According to r2SCAN ΔSCF on r2SCAN+rVV10 geometries, a surface Ti atom (bonded to 5 O, and to Cl of the adsorbate; 0.8 Å below the adsorbate-free surface's top heavy atom; one of 3 alike) beside intact adsorbed TiCl4 on bare anatase TiO2(101) (coverage 0.86 per nm²) (remark: its lab check passed, but had no case like this; less sure for a transition metal in a compound) has an initial-state part of the Ti 2p3/2 shift (relative to the substrate's own line) of 0.02 eV.